Simulation summary

When a Cd substitutional on Ga in Ga3VO7 (gallium vanadium oxide) (R3m, No. 160) (site fraction 1/9) is calculated with r²SCAN, the lattice constant a is 8.165 Å, the cell length c is 7.075 Å, the mean distance between the dopant and its 5 nearest neighbours is 2.227 Å and the relative variation of the volume per atom is 2.383 %.
When Zr2Pt2SnSi (zirconium platinum tin silicide) (R3m, No. 160) is calculated with HSE06, the lattice constant a is 4.400 Å, the cell length c is 21.61 Å, the ρ is 9.894 g cm⁻³, the average nearest-neighbour interatomic distance is 2.633 Å and the average distance d_avg from Sn to the 4 nearest atoms is 2.735 Å.
When Ta5RhPt4 intermetallic (P4/mmm, No. 123) is calculated with r²SCAN, the lattice constant a is 2.812 Å, the cell length c is 20.28 Å, the ρ is 18.52 g cm⁻³, the average nearest-neighbour interatomic distance is 2.802 Å and the minimum distance between any two atoms is 2.778 Å.
When Ta substituting for Ga in zinc-blende GaP (F-43m) (1 in 16) is calculated with r²SCAN, the lattice constant a is 5.472 Å, the mean distance between the dopant and its 4 nearest neighbours is 2.428 Å and the relative variation of the volume per atom is 1.118 %.
We ran r²SCAN on Mn16Al15As (manganese aluminum arsenide) (Fm-3m, No. 225) and found that its lattice constant a is 12.13 Å.
When Sc2Ge (P4/nmm) is calculated with r²SCAN, the lattice constant a is 4.073 Å, the cell length c is 7.460 Å, the ρ is 4.362 g cm⁻³, the average nearest-neighbour interatomic distance is 2.824 Å and the minimum distance between any two atoms is 2.796 Å.
When a Na substitutional on Eu in EuHBr (P4/nmm, No. 129) (12.5% Na doping) is calculated with PBEsol, the lattice constant a is 4.040 Å, the cell length c is 7.059 Å, the mean distance between the dopant and its 4 nearest neighbours is 2.458 Å and the relative variation of the volume per atom is -0.834 %.
We ran r²SCAN on Pt7Cu2 intermetallic (P-31m, No. 162) and found that its lattice constant a is 4.740 Å and its cell length c is 6.741 Å.
When wurtzite MgSe (P6_3mc, No. 186) is calculated with r²SCAN, the lattice constant a is 4.216 Å and the cell length c is 6.805 Å. Experimentally, it has a = 4.145, c = 6.723 Å (hexagonal).
When Cu substituting for Ag (site 3 of 3) in ZrAg5 (P4/mmm) (1 in 20) is calculated with r²SCAN, the lattice constant a is 2.982 Å, the cell length c is 12.07 Å, the mean distance between the dopant and its 12 nearest neighbours is 2.916 Å and the relative variation of the volume per atom is -1.168 %.
When a Ge substitutional on Ga (site 2 of 2) in Ti4AuGa3 intermetallic (P4/mmm, No. 123) (site fraction 1/12) is calculated with r²SCAN, the lattice constant a is 2.817 Å, the cell length c is 15.84 Å, the mean distance between the dopant and its 12 nearest neighbours is 2.789 Å and the relative variation of the volume per atom is -0.036 %.
When Mn substituting for Co in FeCoAs (P31m) (1 in 9) is calculated with r²SCAN, the lattice constant a is 6.073 Å, the cell length c is 3.557 Å, the mean distance between the dopant and its 12 nearest neighbours is 2.616 Å and the relative variation of the volume per atom is 0.868 %.
We ran PBEsol on ZnMo2O7 (P21) and found that its lattice constant a is 5.917 Å, its cell length c is 7.995 Å and its conventional unit-cell parameter β is 98.02 degrees.
When Pb substituting for Bi in Ba4ScBi3O12 (Im-3m) (1 in 6) is calculated with r²SCAN, the lattice constant a is 8.553 Å, the mean distance between the dopant and its 6 nearest neighbours is 2.153 Å and the relative variation of the volume per atom is -0.616 %.
When substitutional Mo in Si-I (site fraction 1/54) is calculated with r²SCAN, the lattice constant a is 5.456 Å, the mean distance between the dopant and its 4 nearest neighbours is 2.447 Å and the relative variation of the volume per atom is 0.589 %.
When an In substitutional on As in luzonite Cu3AsS4 (site fraction 1/4) is calculated with r²SCAN, the lattice constant a is 5.273 Å, the cell length c is 10.59 Å, the mean distance between the dopant and its 4 nearest neighbours is 2.443 Å and the relative variation of the volume per atom is 1.517 %.
When a Cu substitutional on Ni in Ru4NiAl5 intermetallic (P4/mmm, No. 123) (site fraction 1/4) is calculated with r²SCAN, the lattice constant a is 2.988 Å, the cell length c is 14.62 Å, the mean distance between the dopant and its 14 nearest neighbours is 2.733 Å and the relative variation of the volume per atom is 0.435 %.
When a slab model of the (11-20) surface of LiZrSe2 (lithium zirconium selenide) (thickness t ≈ 11 Å) is calculated with PBEsol, the lattice constant a is 6.370 Å, the lattice parameter b is 6.613 Å, the average nearest-neighbour interatomic distance is 2.590 Å and the thickness t measured between outermost atomic centres is 9.602 Å.
When a Br substitutional on S (site 3 of 5) in Mg4Zn4S5Te3 (P3m1, No. 156) (site fraction 1/15) is calculated with r²SCAN, the lattice constant a is 4.146 Å, the cell length c is 27.05 Å, the mean distance between the dopant and its 4 nearest neighbours is 2.777 Å and the relative variation of the volume per atom is 2.232 %.
When a Sn substitutional on Co in CaF2-type CoSi2 (site fraction 1/8) is calculated with r²SCAN, the lattice constant a is 5.434 Å, the mean distance between the dopant and its 8 nearest neighbours is 2.631 Å and the relative variation of the volume per atom is 6.857 %.
When Fe substituting for Ti in B2 TiRu (Pm-3m) (1 in 16) is calculated with r²SCAN, the lattice constant a is 3.062 Å, the mean distance between the dopant and its 8 nearest neighbours is 2.664 Å and the relative variation of the volume per atom is -0.489 %.
We ran r²SCAN on a Sb substitutional on Nb (next to 2 C and 4 N) in TiNb3C2N2 (I4/mmm, No. 139) (site fraction 1/12) and found that its lattice constant a is 4.444 Å, its cell length c is 8.836 Å, its mean distance between the dopant and its 6 nearest neighbours is 2.222 Å and its relative variation of the volume per atom is 1.811 %.
We ran r²SCAN on a Rh substitutional on Au in TiAu2 intermetallic (I4/mmm, No. 139) (site fraction 1/18) and found that its lattice constant a is 3.423 Å, its cell length c is 8.558 Å, its mean distance between the dopant and its 10 nearest neighbours is 2.780 Å and its relative variation of the volume per atom is -0.916 %.
When SrRhCoSn2 (P4/nmm) is calculated with r²SCAN, the lattice constant a is 4.517 Å, the cell length c is 10.34 Å, the ρ is 7.664 g cm⁻³, the average nearest-neighbour interatomic distance is 2.738 Å and the average distance d_avg from Sr to the 18 nearest atoms is 3.487 Å.